DFT results

•Ga≡N3 defect near the HfO2/GaN(0001) interface, 0.7 Å into the GaN from interface 1, the Ga face, (0001), of GaN against HfO2, total charge 0, reaction: Ga-H + HF → Ga-F + H2 | r2SCAN+rVV10 (remark: one path at one site in one model; not checked against measurements) | energy of the initial state relative to the neutral passivated site alone and HF in the gas -0.35 eV | energy of the transition state relative to the neutral passivated site alone and HF in the gas 0.32 eV | energy of the final state relative to the neutral passivated site alone and HF in the gas -0.82 eV | reaction energy from separated reactants to separated products -1.14 eV
near-interface Si dangling-bond defect backed by one Si and two O in SiO2 on Si(111), 1.4 Å into the amorphous SiO2 from interface 1, total charge 0, reaction: Si-H + HF → Si-F + H2 | hybrid DFT (HSE06) (remark: one path at one site in one model; an end point may not be fully relaxed; not checked against measurements) | energy of the initial state relative to the neutral passivated site alone and HF in the gas 0.05 eV | energy of the transition state relative to the neutral passivated site alone and HF in the gas 1.11 eV | reaction energy from separated reactants to separated products -1.30 eV